Crystal; Case; Method; Remark; (+1/-1) charge transition level above the VBM of In0.5Ga0.5As [eV]
regular As-As bond with an added N atom near the Al2O3/As-terminated In0.5Ga0.5As(001) interface; 1.2 Å into the In0.5Ga0.5As from interface 1, the upper As-terminated (001) face of In0.5Ga0.5As against Al2O3; r²SCAN; "one site in one model; includes a wider rearrangement of the stack; the same calculation in HSE06 missed its lab check"; 0.00